Relaxed structures from a DFT study of the reaction PHC(CH3)3* → PC(CH3)3* + H* (decomposition of an adsorbed fragment; the group's H moves to a surface Ge atom that is three or more bonds from its site, and its P atom bonds to a surface Si atom that is two bonds from its site) at the two atoms of one dimer (Si-PHC(CH3)3 and Si-H) on otherwise clean Si0.5Ge0.5(001)-2×1, strained to the lattice of Si (−2.0%)

They can include metastable forms and reference structures, such as a clean host or a free molecule. Learned potentials proposed many of the starting structures, and made any amorphous part.

A slab (C4Ge55H43PSi57), relaxed in r2SCAN+rVV10 with the first 64 atoms held:
160
Lattice="15.3748 0 0 0 15.3748 0 0 0 27.5" pbc="T T F"
H 1.922 0.803 6.033
H 5.766 0.766 6
H 9.609 0.803 6.033
H 13.453 0.766 6
H 1.922 3.04 6.033
H 9.609 3.04 6.033
H 5.766 3.078 6
H 13.453 3.078 6
H 1.922 4.647 6.033
H 5.766 4.647 6.033
H 9.609 4.61 6
H 13.453 4.61 6
H 1.922 6.884 6.033
H 5.766 6.884 6.033
H 9.609 6.922 6
H 13.453 6.922 6
H 1.922 8.453 6
H 5.766 8.453 6
H 9.609 8.453 6
H 13.453 8.491 6.033
H 13.453 10.728 6.033
H 1.922 10.765 6
H 5.766 10.765 6
H 9.609 10.765 6
H 1.922 12.335 6.033
H 5.766 12.335 6.033
H 9.609 12.297 6
H 13.453 12.335 6.033
H 1.922 14.571 6.033
H 5.766 14.571 6.033
H 9.609 14.609 6
H 13.453 14.571 6.033
Si 1.922 1.922 7.018
Ge 5.766 1.922 7.018
Si 9.609 1.922 7.018
Ge 13.453 1.922 7.018
Si 1.922 5.766 7.018
Si 5.766 5.766 7.018
Ge 9.609 5.766 7.018
Ge 13.453 5.766 7.018
Ge 1.922 9.609 7.018
Ge 5.766 9.609 7.018
Ge 9.609 9.609 7.018
Si 13.453 9.609 7.018
Si 1.922 13.453 7.018
Si 5.766 13.453 7.018
Ge 9.609 13.453 7.018
Si 13.453 13.453 7.018
Si 0 1.922 8.424
Ge 3.844 1.922 8.424
Si 7.687 1.922 8.424
Ge 11.531 1.922 8.424
Ge 0 5.766 8.424
Si 3.844 5.766 8.424
Ge 7.687 5.766 8.424
Ge 11.531 5.766 8.424
Ge 0 9.609 8.424
Si 3.844 9.609 8.424
Si 7.687 9.609 8.424
Si 11.531 9.609 8.424
Ge 0 13.453 8.424
Ge 3.844 13.453 8.424
Si 7.687 13.453 8.424
Si 11.531 13.453 8.424
Si 7.673 0.005 9.798
Si 15.316 0.029 9.812
Ge 7.657 3.814 9.823
Si 11.6 3.826 9.818
Ge 15.317 3.809 9.839
Si 3.877 3.861 9.776
Ge 3.845 7.697 9.815
Ge 7.676 7.718 9.845
Ge 11.576 7.733 9.817
Si 15.37 7.69 9.81
Ge 3.885 11.497 9.845
Si 7.694 11.525 9.791
Si 11.524 11.524 9.802
Si 15.358 11.534 9.823
Ge 3.844 0.001 9.888
Ge 11.533 15.353 9.876
Si 1.845 0.021 11.148
Ge 1.964 3.8 11.131
Ge 9.652 3.753 11.129
Si 1.886 7.717 11.133
Si 9.645 7.758 11.131
Si 1.905 11.507 11.121
Si 9.543 0.012 11.196
Si 9.593 11.502 11.153
Si 13.467 0.011 11.301
Ge 5.724 3.832 11.291
Si 13.432 3.805 11.305
Ge 5.746 7.731 11.339
Ge 13.506 7.715 11.29
Ge 5.839 11.502 11.33
Ge 13.446 11.556 11.278
Ge 5.812 15.369 11.346
Ge 9.754 5.784 12.355
Si 1.899 1.89 12.521
Ge 1.925 5.778 12.504
Si 1.911 9.621 12.469
Ge 1.901 13.442 12.5
Si 9.572 13.439 12.472
Si 9.551 1.901 12.61
Si 9.543 9.594 12.555
Si 13.395 1.911 12.708
Ge 13.535 5.742 12.728
Ge 5.736 5.769 12.743
Si 13.511 9.636 12.717
Si 13.48 13.488 12.717
Ge 5.716 1.936 12.837
Ge 5.792 13.429 12.833
Ge 5.807 9.607 12.904
Ge 7.892 5.82 13.809
Ge 0.011 1.851 14.036
Ge 11.506 5.764 14.03
Si 0.107 9.534 14.001
Ge 11.492 9.544 13.993
Si 3.681 9.695 14.038
Ge 11.448 13.612 14.006
Ge 11.41 1.872 14.084
Si 3.664 1.991 14.074
Si 0.112 5.907 14.095
Si 3.74 13.266 14.091
Si 7.846 13.331 14.085
Si 0.036 13.566 14.075
Ge 3.754 5.627 14.174
Si 7.85 9.622 14.244
Ge 7.717 2.032 14.293
Si 0.935 3.874 14.826
Si 2.797 7.687 14.802
Si 0.937 11.559 14.783
Ge 10.529 11.559 14.886
Ge 2.847 15.301 14.888
Si 8.728 15.34 14.912
Si 10.91 3.863 15.296
Si 8.485 7.535 15.337
Si 10.858 7.663 15.276
Ge 8.498 4.167 15.458
Si 0.573 7.748 15.518
Si 8.262 11.538 15.613
Ge 11.012 0.005 15.709
Ge 3.189 3.745 15.724
Ge 3.206 11.473 15.666
Ge 0.466 15.367 15.69
H 5.534 5.594 16.274
H 5.734 7.346 16.442
H 11.446 7.706 16.644
H 11.512 3.878 16.661
C 5.596 6.412 16.994
P 8.405 6.003 17.135
H 4.635 6.462 17.521
C 6.732 6.173 17.976
H 6.358 4.032 18.112
H 7.076 8.294 18.37
C 6.482 4.892 18.774
C 6.867 7.373 18.921
H 5.563 5 19.358
H 7.301 4.682 19.465
H 5.925 7.514 19.46
H 7.661 7.222 19.654

A slab (C4Ge55H43PSi57), relaxed in r2SCAN+rVV10 with the first 64 atoms held:
160
Lattice="15.3748 0 0 0 15.3748 0 0 0 27.5" pbc="T T F"
H 1.922 0.803 6.033
H 5.766 0.766 6
H 9.609 0.803 6.033
H 13.453 0.766 6
H 1.922 3.04 6.033
H 9.609 3.04 6.033
H 5.766 3.078 6
H 13.453 3.078 6
H 1.922 4.647 6.033
H 5.766 4.647 6.033
H 9.609 4.61 6
H 13.453 4.61 6
H 1.922 6.884 6.033
H 5.766 6.884 6.033
H 9.609 6.922 6
H 13.453 6.922 6
H 1.922 8.453 6
H 5.766 8.453 6
H 9.609 8.453 6
H 13.453 8.491 6.033
H 13.453 10.728 6.033
H 1.922 10.765 6
H 5.766 10.765 6
H 9.609 10.765 6
H 1.922 12.335 6.033
H 5.766 12.335 6.033
H 9.609 12.297 6
H 13.453 12.335 6.033
H 1.922 14.571 6.033
H 5.766 14.571 6.033
H 9.609 14.609 6
H 13.453 14.571 6.033
Si 1.922 1.922 7.018
Ge 5.766 1.922 7.018
Si 9.609 1.922 7.018
Ge 13.453 1.922 7.018
Si 1.922 5.766 7.018
Si 5.766 5.766 7.018
Ge 9.609 5.766 7.018
Ge 13.453 5.766 7.018
Ge 1.922 9.609 7.018
Ge 5.766 9.609 7.018
Ge 9.609 9.609 7.018
Si 13.453 9.609 7.018
Si 1.922 13.453 7.018
Si 5.766 13.453 7.018
Ge 9.609 13.453 7.018
Si 13.453 13.453 7.018
Si 0 1.922 8.424
Ge 3.844 1.922 8.424
Si 7.687 1.922 8.424
Ge 11.531 1.922 8.424
Ge 0 5.766 8.424
Si 3.844 5.766 8.424
Ge 7.687 5.766 8.424
Ge 11.531 5.766 8.424
Ge 0 9.609 8.424
Si 3.844 9.609 8.424
Si 7.687 9.609 8.424
Si 11.531 9.609 8.424
Ge 0 13.453 8.424
Ge 3.844 13.453 8.424
Si 7.687 13.453 8.424
Si 11.531 13.453 8.424
Si 15.315 0.028 9.811
Ge 7.655 3.82 9.844
Ge 15.32 3.815 9.848
Si 3.896 3.873 9.797
Ge 3.849 7.679 9.816
Ge 7.682 7.706 9.849
Ge 11.578 7.704 9.819
Si 15.371 7.683 9.809
Ge 3.867 11.509 9.825
Si 7.693 11.532 9.766
Si 11.564 11.548 9.767
Si 15.356 11.54 9.813
Si 7.669 15.372 9.797
Si 11.562 3.852 9.851
Ge 11.528 15.336 9.878
Ge 3.841 15.369 9.887
Si 1.843 0.033 11.148
Ge 1.973 3.815 11.144
Si 1.888 7.712 11.131
Si 9.652 7.681 11.139
Si 1.897 11.521 11.109
Si 9.628 11.569 11.057
Ge 9.617 3.826 11.22
Si 9.535 15.329 11.196
Si 13.465 0.01 11.298
Si 13.42 3.823 11.307
Ge 5.742 3.858 11.349
Ge 5.751 7.663 11.341
Ge 13.507 7.712 11.29
Ge 5.821 11.529 11.274
Ge 13.459 11.572 11.274
Ge 5.807 15.357 11.344
Si 9.709 9.64 12.317
Si 1.909 9.632 12.439
Si 1.92 1.899 12.528
Si 9.583 1.86 12.544
Ge 1.922 5.792 12.535
Ge 1.88 13.45 12.494
Si 9.547 13.394 12.534
Ge 9.561 5.822 12.619
Si 13.426 1.923 12.689
Si 13.529 9.641 12.692
Si 13.45 13.501 12.727
Ge 5.723 1.914 12.828
Ge 13.507 5.749 12.755
Ge 5.746 9.613 12.761
Ge 5.785 13.41 12.842
Ge 5.809 5.774 12.894
Si 7.92 9.593 13.748
Ge 11.497 9.618 13.907
Ge 0.032 1.883 14.035
Si 0.115 9.554 13.973
Si 3.671 9.708 13.998
Ge 11.408 13.543 14.02
Ge 11.453 1.825 14.058
Si 3.685 2.003 14.09
Ge 11.512 5.829 14.147
Si 0.097 5.935 14.119
Si 3.719 13.277 14.074
Si 0.013 13.597 14.072
Ge 7.781 1.984 14.162
Ge 3.762 5.644 14.221
Si 7.788 13.277 14.201
Ge 7.81 5.789 14.36
Si 0.944 3.908 14.846
Si 2.793 7.705 14.8
Si 0.921 11.589 14.751
Si 10.541 3.835 14.894
Ge 2.847 15.316 14.886
Si 8.724 15.308 14.908
Si 10.854 7.799 15.279
Si 8.483 7.983 15.332
Si 8.451 11.226 15.307
Ge 10.868 11.522 15.253
Si 0.569 7.793 15.52
Ge 3.181 11.482 15.633
Ge 0.466 0.017 15.688
Ge 11.013 15.352 15.704
Ge 3.199 3.757 15.752
Ge 8.314 3.805 15.839
H 5.472 9.543 16.005
H 5.78 7.894 16.574
H 11.452 7.896 16.641
H 11.456 11.462 16.671
C 5.549 8.915 16.894
P 8.314 9.609 17.046
H 4.567 8.908 17.384
H 6.038 11.533 17.538
C 6.609 9.454 17.845
C 6.214 10.837 18.362
H 7.146 7.504 18.669
H 5.288 10.763 18.94
C 6.792 8.479 19.014
H 6.988 11.256 19.01
H 5.827 8.327 19.508
H 7.5 8.862 19.749

A slab (C4Ge55H43PSi57), relaxed in r2SCAN+rVV10 with the first 64 atoms held:
160
Lattice="15.3748 0 0 0 15.3748 0 0 0 27.5" pbc="T T F"
H 1.922 0.803 6.033
H 5.766 0.766 6
H 9.609 0.803 6.033
H 13.453 0.766 6
H 1.922 3.04 6.033
H 9.609 3.04 6.033
H 5.766 3.078 6
H 13.453 3.078 6
H 1.922 4.647 6.033
H 5.766 4.647 6.033
H 9.609 4.61 6
H 13.453 4.61 6
H 1.922 6.884 6.033
H 5.766 6.884 6.033
H 9.609 6.922 6
H 13.453 6.922 6
H 1.922 8.453 6
H 5.766 8.453 6
H 9.609 8.453 6
H 13.453 8.491 6.033
H 13.453 10.728 6.033
H 1.922 10.765 6
H 5.766 10.765 6
H 9.609 10.765 6
H 1.922 12.335 6.033
H 5.766 12.335 6.033
H 9.609 12.297 6
H 13.453 12.335 6.033
H 1.922 14.571 6.033
H 5.766 14.571 6.033
H 9.609 14.609 6
H 13.453 14.571 6.033
Si 1.922 1.922 7.018
Ge 5.766 1.922 7.018
Si 9.609 1.922 7.018
Ge 13.453 1.922 7.018
Si 1.922 5.766 7.018
Si 5.766 5.766 7.018
Ge 9.609 5.766 7.018
Ge 13.453 5.766 7.018
Ge 1.922 9.609 7.018
Ge 5.766 9.609 7.018
Ge 9.609 9.609 7.018
Si 13.453 9.609 7.018
Si 1.922 13.453 7.018
Si 5.766 13.453 7.018
Ge 9.609 13.453 7.018
Si 13.453 13.453 7.018
Si 0 1.922 8.424
Ge 3.844 1.922 8.424
Si 7.687 1.922 8.424
Ge 11.531 1.922 8.424
Ge 0 5.766 8.424
Si 3.844 5.766 8.424
Ge 7.687 5.766 8.424
Ge 11.531 5.766 8.424
Ge 0 9.609 8.424
Si 3.844 9.609 8.424
Si 7.687 9.609 8.424
Si 11.531 9.609 8.424
Ge 0 13.453 8.424
Ge 3.844 13.453 8.424
Si 7.687 13.453 8.424
Si 11.531 13.453 8.424
Si 15.314 0.027 9.814
Ge 7.653 3.82 9.843
Si 3.888 3.872 9.795
Si 0 7.684 9.814
Ge 3.842 7.679 9.813
Ge 7.682 7.707 9.847
Ge 11.584 7.703 9.818
Ge 3.861 11.51 9.819
Si 7.695 11.532 9.764
Si 11.573 11.549 9.763
Si 15.361 11.538 9.82
Si 7.67 15.373 9.796
Ge 15.311 3.817 9.851
Si 11.558 3.853 9.854
Ge 11.531 15.336 9.879
Ge 3.838 15.37 9.885
Si 9.637 11.577 11.047
Si 1.843 0.026 11.15
Ge 1.965 3.813 11.143
Si 1.89 7.715 11.143
Si 9.657 7.679 11.133
Si 1.904 11.51 11.121
Ge 9.612 3.829 11.224
Si 9.538 15.334 11.194
Si 13.465 0.007 11.306
Si 13.411 3.828 11.318
Ge 5.735 3.855 11.34
Ge 5.744 7.662 11.33
Ge 13.51 7.712 11.297
Ge 5.813 11.534 11.258
Ge 13.461 11.568 11.282
Ge 5.804 15.36 11.337
Si 9.743 9.645 12.299
Si 1.913 1.895 12.524
Si 9.577 1.862 12.547
Ge 1.913 5.787 12.536
Si 1.942 9.626 12.468
Ge 1.886 13.443 12.5
Si 9.55 13.399 12.525
Ge 9.546 5.826 12.621
Si 13.418 1.923 12.695
Ge 5.746 9.619 12.737
Si 13.544 9.638 12.707
Si 13.454 13.496 12.74
Ge 5.716 1.915 12.821
Ge 13.49 5.757 12.775
Ge 5.776 13.412 12.825
Ge 5.791 5.771 12.875
Si 7.925 9.617 13.673
Ge 11.5 9.615 13.919
Ge 0.028 1.878 14.035
Si 0.136 9.56 13.989
Si 3.716 9.695 14.036
Ge 11.403 13.548 14.027
Ge 11.443 1.829 14.066
Si 3.678 1.992 14.081
Si 0.092 5.932 14.126
Si 3.726 13.266 14.082
Si 0.024 13.583 14.082
Ge 7.768 1.99 14.162
Ge 3.756 5.628 14.215
Ge 11.483 5.841 14.169
Si 7.78 13.282 14.168
Ge 7.776 5.812 14.339
Si 0.94 3.903 14.845
Si 2.818 7.695 14.817
Si 0.953 11.586 14.782
Si 10.519 3.837 14.897
Ge 2.848 15.305 14.885
Si 8.705 15.311 14.903
Si 10.799 7.819 15.3
Si 8.408 8.01 15.282
Si 8.443 11.241 15.258
Ge 10.867 11.52 15.263
Si 0.589 7.788 15.522
Ge 0.469 0.013 15.689
Ge 3.195 3.741 15.749
Ge 3.23 11.474 15.665
Ge 10.992 15.355 15.71
Ge 8.287 3.828 15.825
P 7.409 9.653 16.565
H 11.404 7.913 16.66
H 11.476 11.462 16.672
H 9.979 9.196 18.157
H 9.615 10.919 18.316
C 7.86 9.638 18.397
H 8.102 7.472 18.457
H 6.435 8.013 18.71
C 9.335 9.921 18.658
H 7.21 11.704 18.652
C 7.482 8.25 18.913
H 5.93 10.513 18.921
C 6.994 10.713 19.059
H 9.535 9.867 19.734
H 7.638 8.208 19.995
H 7.203 10.741 20.132
